DFT results

At the RPBE level, migration of Ge atoms along the symmetric Σ7 [-111] tilt grain boundary on the (321) plane in fcc Au (remark: the same calculation in r2SCAN missed its lab check) shows an energy barrier for migration along [-111] of the pair formed by Ge on an Au site and an Au vacancy of 0.41 eV and an energy barrier for migration along [1-45] of the pair formed by Ge on an Au site and an Au vacancy of 0.41 eV.